Q: What does HSE06 with r2SCAN's spin-orbit shift give for GaS on GeSe?
A: The calculated band gap of GeSe is 1.819 eV and the calculated band gap of GaS is 3.297 eV.

Task: estimate the a dielectric-dependent hybrid with spin–orbit coupling result for the β-(Al0.125Ga0.875)2O3/β-(Al0.375Ga0.625)2O3 heterojunction on β-Ga2O3(−201).
Answer: conduction band lineup (β-(Al0.375Ga0.625)2O3 measured from β-(Al0.125Ga0.875)2O3) 0.402 eV, calculated band gap of β-(Al0.125Ga0.875)2O3 5.247 eV and calculated band gap of β-(Al0.375Ga0.625)2O3 5.731 eV

Q: What does DFT-r2SCAN give for ZrGe on a GaAs(100) substrate?
A: The interface energy E_int is 0.46 J/m^2.

Task: estimate the DFT-r2SCAN result for Zr2Si on a Si(100) substrate, with segregated N.
Answer: interface energy E_int 0.26 J/m^2

Task: estimate the DFT-r2SCAN result for LaC2 on a ZnO(10-10) substrate.
Answer: interface energy E_int -1.65 J/m^2

Q: What does r2SCAN+rVV10 with dielectric-dependent hybrid r2SCAN band edges give for a film of CuInTe2(001) on GaSb(100), coincidence cell 2 (remark: not checked against measurements)?
A: The valence band lineup (CuInTe2 measured from GaSb) is -0.02 eV and the conduction band lineup (CuInTe2 measured from GaSb) is 0.19 eV.

Q: What does dielectric-dependent PBE0 give for a-Al0.7Sc0.3O1.5/GaN (remark: a learned potential made the glass)?
A: The calculated insulator bandgap E_g is 6.778 eV.

Q: What does DFT-r2SCAN give for RhGa on Ge(111)?
A: The interface energy E_int is 0.69 J/m^2.

Task: estimate the r2SCAN with HSE06 band edges result for Hf3Si2 on an InAlP2(110) substrate (remark: this method failed a lab check: a barrier's change between two contacts on one III–V crystal; this method failed a lab check: a barrier's change between two nitrides or other such compounds on Si or Ge).
Answer: n-type barrier height 0.90 eV and p-type barrier height 1.33 eV

Task: estimate the DFT-r2SCAN result for MoSi2 on a Si(110) substrate, with segregated Li.
Answer: interface energy E_int 1.49 J/m^2

Q: What does r2SCAN+rVV10 with HSE06 band edges give for Sn(100) on Sn-ended CaSnO3(010) (orthorhombic perovskite structure)?
A: The n-type barrier height is 1.13 eV.

Q: What does HSE06 with spin–orbit coupling give for the GaAsP (50% P)/GaP heterojunction on GaP(110)?
A: The conduction band lineup (GaP measured from GaAs0.5P0.5) is 0.122 eV, the valence band lineup (GaAs0.5P0.5 measured from GaP) is 0.420 eV, the calculated band gap of GaAs0.5P0.5 is 1.676 eV and the calculated band gap of GaP is 2.218 eV.

Q: What does r2SCAN+rVV10 with HSE06 band edges give for P-4m2 AlGaAs2(100) [zincblende (110)] on R-3 CaSnF6(01-12)?
A: The valence band lineup (AlGaAs2 measured from CaSnF6) is 6.61 eV and the conduction band lineup (AlGaAs2 measured from CaSnF6) is 0.39 eV.

Q: What does r2SCAN+rVV10 give for the TiAl-terminated Ti3AlC(001)/CoAl(110) interface?
A: The equilibrium interfacial distance d_0 is 2.14 Å.

Task: estimate the r2SCAN+rVV10 result for Pd4Se(100) on a CuAlS2(101) substrate.
Answer: minimum interfacial distance 2.34 Å and interface dipole Δ -0.47 eV

Q: What does r2SCAN+rVV10 give for V2AlC(0001) on a NiSi(111) substrate?
A: The ideal work of separation is 5.06 J/m^2, the minimum interfacial distance is 2.37 Å and the junction contact potential is 0.16 eV.

Task: estimate the r2SCAN+rVV10 with HSE06 band edges result for P63/mmc MoS2(0001) on Ibam SiSe2(100).
Answer: valence band lineup (MoS2 measured from SiSe2) 0.61 eV and conduction band lineup (MoS2 measured from SiSe2) -0.60 eV

Task: estimate the r2SCAN with hybrid band edges result for a-Al0.7Ti0.3O1.2N0.3/GaN (remark: a learned potential made the glass).
Answer: valence band offset (VBO, hole barrier) 0.432 eV

Task: estimate the dielectric-dependent PBE0 result for a-CaZrO3/4H-SiC (remark: a learned potential made the glass).
Answer: calculated insulator bandgap E_g 5.852 eV

Q: What does r2SCAN+rVV10 with HSE06 band edges give for a film of PbF2(111) on WSe2(0001)?
A: The valence band lineup (PbF2 measured from WSe2) is -1.97 eV.

Task: estimate the r2SCAN+rVV10 result for the Ta2O5(100)/K(110) interface.
Answer: equilibrium interfacial distance d_0 1.79 Å

Q: What does r2SCAN+rVV10 give for Fm-3m Fe3Al(110) on Fd-3m MgAl2O4(110)?
A: The minimum interfacial distance is 2.02 Å and the interface dipole Δ is 1.24 eV.

Q: What does r2SCAN with HSE06 band edges give for BeAu on 3C-SiC(001) (remark: this method failed its lab check)?
A: The n-type barrier height is 0.30 eV and the p-type barrier height is 1.92 eV.

Task: estimate the DFT-r2SCAN result for C49-TiSi2 on a F-terminated diamond(100) substrate.
Answer: interface energy E_int -2.72 J/m^2

Q: What does DFT-r2SCAN give for Zn impurity on a mixed (Ga,In) site at the interface between TiN(001) and In0.5Ga0.5As(001) (1.44×10¹⁴ per cm²) (remark: an idealized interface; this method failed its lab check on Si and Ge)?
A: The energy change on moving the impurity from the main interface site to the In site in the second atomic layer of In0.5Ga0.5As is 0.13 eV.

Q: What does r2SCAN+rVV10 give for P213 CoSi(111) on R-3m LiRhO2(0001) (remark: this method failed a lab check: work of separation)?
A: The ideal work of separation is 1.22 J/m^2.

Q: What does DFT-r2SCAN give for interstitial hydrogen impurity at the interface between Pt(001) and GaAs(001) (1.56×10¹⁴ per cm²) (remark: an idealized interface; this method failed its lab check on Si and Ge)?
A: The E(interstitial in GaAs bulk) − E(main interface site) is 1.90 eV, the energy difference, interfacial interstitial minus principal interface site is 0.00 eV and the interstitial energy in the platinum interior with respect to the main interface site is 0.61 eV.

Q: What does r2SCAN+rVV10 give for MgGeAs2(110) on a TlI(111) substrate?
A: The ideal work of separation is 0.51 J/m^2, the minimum interfacial distance is 2.82 Å and the interface dipole Δ is 0.68 eV.

Q: What does DFT-r2SCAN give for Mo3Os on ZnO(10-10)?
A: The interface energy E_int is 1.75 J/m^2.

Q: What does r2SCAN+rVV10 give for CoSi(111) on a cubic ZrO2(111) substrate (remark: this method failed a lab check: work of separation)?
A: The ideal work of separation is 1.96 J/m^2.

Q: What does r2SCAN+rVV10 give for the LaScO3(001)/Sc(0001) interface (remark: this method failed a lab check: a work of adhesion's change between two substrates)?
A: The ideal work of separation is 2.13 J/m^2, the min(W_sep, 2γ_metal) is 2.13 J/m^2 and the Young–Dupré contact angle is 65 deg.

Q: What does r2SCAN+rVV10 give for TiN(001) on GaN(11−20) (wurtzite structure) (remark: this method failed its lab check)?
A: The ideal work of separation is 1.26 J/m^2, the min(W_sep, 2γ_metal) is 1.26 J/m^2 and the Young–Dupré contact angle is 107 deg.